DFT-HSE06 predicts that Ta3Mo5(100) surface [I4mm] (thickness t = 6.7 Å) has a density of states N(E) averaged over approximately E_F ± 0.2 eV of 0.779 states/eV per atom.
PBEsol+D3(BJ) predicts that the (100) surface of Sr2Ga3 [Fdd2] (15.6 Å film) has a density of states N(E) averaged over approximately E_F ± 0.2 eV of 0.600 states/eV per atom.
DFT-r2SCAN gives Y2Ni3(110) surface [Cmce] (thickness t = 6.6 Å) a density of states N(E) averaged over approximately E_F ± 0.2 eV of 0.731 states/eV per atom.
optB88-vdW gives Au4InSnSb2(100) surface [I4/mmm] (thickness t = 11.3 Å) (remark: doubtful) a density of states N(E) averaged over approximately E_F ± 0.2 eV of 0.431 states/eV per atom.
r2SCAN+rVV10 gives Au6In2Sn [C2/m] a density of states N(E) averaged over approximately E_F ± 0.2 eV of 0.292 states/eV per atom.
DFT (LDA) gives TiCuGeSi [P4/nmm] a density of states N(E) averaged over approximately E_F ± 0.2 eV of 0.512 states/eV per atom.
optB88-vdW gives Ti4N5(100) surface [I4/m] (thickness t = 6.6 Å) a density of states N(E) averaged over approximately E_F ± 0.2 eV of 0.236 states/eV per atom.
DFT-r2SCAN predicts that the (100) surface of Mn2Zn5 [C2/c] (11.7 Å film) (remark: not the ground state) has a density of states N(E) averaged over approximately E_F ± 0.2 eV of 0.449 states/eV per atom, a spin polarization around the Fermi energy of -42.24 % and a largest atomic spin magnetic moment of 3.922 μB.
vdW-DF-C09 predicts that Ir3Cu4Al3 [P2/m] has a density of states N(E) averaged over approximately E_F ± 0.2 eV of 0.474 states/eV per atom.
SOGGA predicts that LaCu3P2(100) surface [C2/m] (thickness t = 19.8 Å) has a density of states N(E) averaged over approximately E_F ± 0.2 eV of 0.346 states/eV per atom.
WC gives InSn2Te4(110) surface [I-42d] (thickness t = 11.1 Å) a density of states N(E) averaged over approximately E_F ± 0.2 eV of 0.169 states/eV per atom.
DFT-HSE06 predicts that ordered TiTa0.5Nb1.5(010) surface [P-1] (thickness t = 5.3 Å) has a density of states N(E) averaged over approximately E_F ± 0.2 eV of 1.053 states/eV per atom.
DFT-PBEsol gives the (11-20) surface of MgLaAu2Zn2 [P-3m1] (8.9 Å film) a density of states N(E) averaged over approximately E_F ± 0.2 eV of 0.570 states/eV per atom.
DFT-PBEsol predicts that RhNi3Al4 [P4/mmm] has a density of states N(E) averaged over approximately E_F ± 0.2 eV of 0.371 states/eV per atom, a shear modulus (VRH average) of 90.38 GPa, a VRH Young's modulus of 232.7 GPa, an elastic stiffness c11 of 257.7 GPa, an elastic stiffness c12 of 145.8 GPa and an elastic stiffness c13 of 144.9 GPa.
MS-PBEl gives Mg2ZnSi(010) surface [Amm2] (thickness t = 5.8 Å) a density of states N(E) averaged over approximately E_F ± 0.2 eV of 0.430 states/eV per atom.
DFT-r2SCAN gives the (100) surface of FeCoNi3 [I4mm] (4.9 Å film) a density of states N(E) averaged over approximately E_F ± 0.2 eV of 0.905 states/eV per atom, a spin polarization around the Fermi energy of -66.28 % and a largest atomic spin magnetic moment of 3.198 μB.
vdW-DF predicts that a film with its surfaces parallel to the (10-10) planes of Zr8NO2 (approximately 12 Å thick, indexed in the unit cell of the ordered structure) has a density of states N(E) averaged over approximately E_F ± 0.2 eV of 0.946 states/eV per atom.
LDA+SOC gives PdFeOTe [P4/nmm] a density of states N(E) averaged over approximately E_F ± 0.2 eV of 0.791 states/eV per atom, a largest atomic spin magnetic moment of 2.596 μB and a max. abs. orbital moment on a single atom of 0.077 μB.
DFT-HSE06 predicts that PdNiCu2(10-10) surface [R-3m] (thickness t = 4.5 Å) has a density of states N(E) averaged over approximately E_F ± 0.2 eV of 0.233 states/eV per atom, a spin polarization around the Fermi energy of -7.77 % and a largest atomic spin magnetic moment of 1.041 μB.
DFT-r2SCAN predicts that the (110) surface of RhSn4 [I41/acd] (6.6 Å film) has a density of states N(E) averaged over approximately E_F ± 0.2 eV of 0.542 states/eV per atom.
DFT-r2SCAN predicts that a film with its surfaces parallel to the (0001) planes of TaRh3 (t ≈ 11 Å, outermost Rh atoms replaced with Cu) has a density of states N(E) averaged over approximately E_F ± 0.2 eV of 0.492 states/eV per atom.
DFT-HSE06 gives TiTaW2(110) surface [F-43m] (thickness t = 6.7 Å) a density of states N(E) averaged over approximately E_F ± 0.2 eV of 0.995 states/eV per atom.
DFT-PBEsol gives CuAl4 [R-3m] a density of states N(E) averaged over approximately E_F ± 0.2 eV of 0.388 states/eV per atom.
DFT-PBEsol predicts that the (001) surface of TiIrGe [Pnma] (14.7 Å film) has a density of states N(E) averaged over approximately E_F ± 0.2 eV of 0.771 states/eV per atom.
DFT-r2SCAN gives a film with its surfaces parallel to the (110) planes of MgRuGa (t ≈ 14 Å, outermost Ga atoms replaced with In) a density of states N(E) averaged over approximately E_F ± 0.2 eV of 0.536 states/eV per atom.
DFT-r2SCAN gives nickel monoboride (NiB) [I41/amd] a density of states N(E) averaged over approximately E_F ± 0.2 eV of 0.552 states/eV per atom.
BEEF-vdW gives Pd3CuIn2 [P4/mmm] a density of states N(E) averaged over approximately E_F ± 0.2 eV of 0.380 states/eV per atom.
DFT-r2SCAN gives MnFe4Ni5(110) surface [P4/m] (thickness t = 11.7 Å) a density of states N(E) averaged over approximately E_F ± 0.2 eV of 0.599 states/eV per atom, a spin polarization around the Fermi energy of -52.14 % and a largest atomic spin magnetic moment of 3.668 μB.
v2-sregTM predicts that Y3CBi(100) surface [P4/mbm] (thickness t = 3.4 Å) has a density of states N(E) averaged over approximately E_F ± 0.2 eV of 0.940 states/eV per atom.
DFT-r2SCAN gives Ba2Pt6AlP(11-20) surface [R-3m] (thickness t = 13.1 Å) a density of states N(E) averaged over approximately E_F ± 0.2 eV of 0.410 states/eV per atom.
DFT (LDA) predicts that the (11-20) surface of BaSrAu4 [P6/mmm] (9.5 Å film) has a density of states N(E) averaged over approximately E_F ± 0.2 eV of 0.383 states/eV per atom.
DFT-HSE06 gives the (0001) surface of Ru [R-3m] (10.7 Å film) a density of states N(E) averaged over approximately E_F ± 0.2 eV of 0.809 states/eV per atom.